Calculated properties

When a Sb-for-Pb substitution in a sheet of PbBr$_2$ (6.25% Sb) is calculated with HSE06, the theoretical largest gap near E$_F$ is 2.693 eV, the theoretical E$_{LUMO}$ − E$_{HOMO}$ is 0.536 eV, the net spin magnetic moment per cell is 1 μ_B and the maximum local spin moment is 0.298 μ_B.